KAg3CdC6N6 in P312; HLE16; hole mass (harmonic mean over directions) 1.867 m_e
LaY$_2$B$_6$ in R$\bar{3}$m, +3% equibiaxial strain in (0001); DFT-r2SCAN; lattice constant a 5.967 Å; lattice constant c 11.73 Å; density 5.253 g/cm³; mean distance to the nearest neighbour 2.109 Å; shortest distance from Y to its first shell of neighbours 2.753 Å; longest distance from Y to its first shell of neighbours 2.773 Å
SnSeTe in C2/m; WC; computed band gap 0.0 eV
TiMoTaC3 in C2/m; DFT-PBEsol; volume 10 Å³ per atom
Ti$_2$V$_3$Cu in R$\bar{3}$m; DFT-r2SCAN; elastic constant C33 304.6 GPa; elastic constant C44 78.00 GPa; Poisson's ratio (Hill average) 0.307; longitudinal speed of sound in a polycrystal 6.529 km/s; transverse speed of sound in a polycrystal 3.445 km/s; elastic Debye temperature 472.0 K
C8H10N2 in P21/c, at 8 GPa; optB88-vdW; hole mass (harmonic mean over directions) 1.276 m_e
VIr$_4$Ni$_3$ in I4/mmm; DFT-HSE06; density of states within about 0.2 eV of the Fermi level 0.616 states/eV per atom; shear modulus (Hill average) 158.6 GPa; Young's modulus (Hill average) 406.2 GPa; elastic constant C11 502.1 GPa; elastic constant C12 197.7 GPa; elastic constant C13 247.2 GPa
Al6MoO12 in R-3; DFT (LDA) (remark: doubtful: it includes the strain energy of another functional's geometry); formation energy -3.1 eV per atom